Calculated properties

Q: What does G0W0@ωB97X-D3(BJ)//ωB97X-D3(BJ) give for gaseous Co(NH2)(chd) (name: amido(1,3-cyclohexadiene)cobalt) (remark: not checked against measurements; a ground state's spin is unsure)?
A: The negative of the energy of occupied level 31 relative to vacuum, counted from the highest, degenerate levels grouped is 19.7 eV, the negative of the energy of occupied level 32 relative to vacuum, counted from the highest, degenerate levels grouped is 20.4 eV, the negative of the energy of occupied level 33 relative to vacuum, counted from the highest, degenerate levels grouped is 23.8 eV, the negative of the energy of occupied level 34 relative to vacuum, counted from the highest, degenerate levels grouped is 24.3 eV and the negative of the energy of occupied level 35 relative to vacuum, counted from the highest, degenerate levels grouped is 26.5 eV.